First-principles data

Ga3AlSb4 [C2221], neutral Ga vacancy (site 1 of 2), 32-atom cell | r²SCAN | mean outward shift of the defect site's first shell of neighbours: -0.240 Å | largest shift of a host atom: 0.269 Å
Ti₄WAl₂C₃ [R3m, #160], neutral W vacancy, 40-atom cell | r²SCAN | mean outward shift of the defect site's first shell of neighbours: -0.006 Å | largest shift of a host atom: 0.074 Å
In5GaTeSe5 [P3m1], neutral Ga-on-In antisite (site 4 of 5), 36-atom cell | r2SCAN+D3(BJ) | mean outward shift of the defect site's first shell of neighbours: -0.155 Å | largest shift of a host atom: 0.169 Å
LiEuPSe₄ [Ama2, #40], neutral P vacancy, 28-atom cell | PBEsol | mean outward shift of the defect site's first shell of neighbours: 0.043 Å | largest shift of a host atom: 1.389 Å
Na₂MgZrSe₄ [P2/m, #10], neutral Zr vacancy, 32-atom cell | r²SCAN | mean outward shift of the defect site's first shell of neighbours: 0.043 Å | largest shift of a host atom: 0.135 Å
Nb₃CN₂ [Cmc2₁, #36], neutral Nb vacancy (next to 1 C and 5 N), 24-atom cell | r²SCAN | mean outward shift of the defect site's first shell of neighbours: 0.087 Å | largest shift of a host atom: 0.120 Å
Ba₂Sr₇ [P3̄1m, #162], neutral Ba-on-Sr antisite defect (next to 2 Ba and 10 Sr), 27-atom cell | r²SCAN | mean outward shift of the defect site's first shell of neighbours: 0.027 Å | largest shift of a host atom: 0.036 Å
Cs₂RbGaF₆ [Fm3̄m, #225], neutral Rb-on-Cs antisite defect, 40-atom cell | r²SCAN | mean outward shift of the defect site's first shell of neighbours: -0.035 Å | largest shift of a host atom: 0.037 Å
Ca₂MnSnSe₄ [P2/m, #10], neutral Ca vacancy (site 2 of 2), 32-atom cell | r²SCAN | mean outward shift of the defect site's first shell of neighbours: 0.147 Å | largest shift of a host atom: 0.221 Å
Rh₃Pt₅ [I4/mmm, #139], neutral Pt vacancy (next to 6 Pt and 6 Rh), 32-atom cell | r²SCAN | mean outward shift of the defect site's first shell of neighbours: -0.068 Å | largest shift of a host atom: 0.089 Å
GeSb₂S₄ [R3m, #160], neutral Ge-on-S antisite defect (site 2 of 4), 28-atom cell | rev-vdW-DF2 | mean outward shift of the defect site's first shell of neighbours: -0.157 Å | largest shift of a host atom: 0.257 Å
MgNbRuIr [F4̄3m, #216], neutral Ru vacancy, 32-atom cell | r²SCAN | mean outward shift of the defect site's first shell of neighbours: -0.061 Å | largest shift of a host atom: 0.094 Å
MgCoB [P4/nmm], neutral Co-on-B antisite, 24-atom cell | r²SCAN | mean outward shift of the defect site's first shell of neighbours: 0.078 Å | largest shift of a host atom: 0.080 Å
Al₇P₂As₃Sb₂ [R3m, #160], neutral Al-on-As antisite defect (site 1 of 3), 56-atom cell | r²SCAN | mean outward shift of the defect site's first shell of neighbours: 0.099 Å | largest shift of a host atom: 0.139 Å
Sr2Pt4Si3 [C2], neutral Pt-on-Si antisite (5-fold site), 36-atom cell | r²SCAN | mean outward shift of the defect site's first shell of neighbours: 0.162 Å | largest shift of a host atom: 1.050 Å
TaNi₆Ga [P4/mmm, #123], neutral Ni-on-Ga antisite defect, 32-atom cell | r²SCAN | mean outward shift of the defect site's first shell of neighbours: -0.016 Å | largest shift of a host atom: 0.032 Å
W₃Mo₅N₄ [Pmm2, #25], neutral Mo vacancy (site 2 of 5), 24-atom cell | r²SCAN | mean outward shift of the defect site's first shell of neighbours: -0.012 Å | largest shift of a host atom: 0.130 Å
In₃Ga₃As₂Sb₄ [P3m1, #156], neutral As-on-In antisite defect (site 3 of 3), 36-atom cell | r²SCAN | mean outward shift of the defect site's first shell of neighbours: -0.010 Å | largest shift of a host atom: 0.058 Å
TiPdIn [P6₃/mmc, #194], neutral Pd-on-Ti antisite defect, 36-atom cell | r²SCAN | mean outward shift of the defect site's first shell of neighbours: 0.030 Å | largest shift of a host atom: 0.254 Å
RhPtAl₂ [Cmmm, #65], neutral Pt vacancy, 32-atom cell | r²SCAN | mean outward shift of the defect site's first shell of neighbours: -0.056 Å | largest shift of a host atom: 0.096 Å
InAlPSb [P3m1, #156], neutral Sb-on-P antisite defect, 36-atom cell | r²SCAN | mean outward shift of the defect site's first shell of neighbours: 0.202 Å | largest shift of a host atom: 0.220 Å
TaMnRuGa [F-43m], neutral Ga-on-Ru antisite, 32-atom cell | r²SCAN | mean outward shift of the defect site's first shell of neighbours: 0.038 Å | largest shift of a host atom: 0.055 Å
MoCo₅ [R3̄c, #167], neutral Mo vacancy, 36-atom cell | r²SCAN | mean outward shift of the defect site's first shell of neighbours: -0.089 Å | largest shift of a host atom: 0.107 Å
CrAl [P4/nmm, #129], neutral Cr vacancy, 32-atom cell | r²SCAN (remark: doubtful) | mean outward shift of the defect site's first shell of neighbours: -0.045 Å | largest shift of a host atom: 0.129 Å